DFT results

formula & symmetry & method & largest longitudinal e [C/m²] & largest longitudinal d [pC/N] & largest shear d [pC/N] & size of hydrostatic d [pC/N] & largest longitudinal g [mV m/N] & largest thickness coupling k2 [%] \\
\hline
Bi3MnO7 & Pm & r2SCAN+U and HSE06 & 1.75 & 12.0 & 17.1 & 16.6 & 47.8 & 9.6 \\
Al2SnO4 & Ama2 & r2SCAN meta-GGA & 0.96 & 22.8 & 52.0 & 9.8 & 226 & 12.5 \\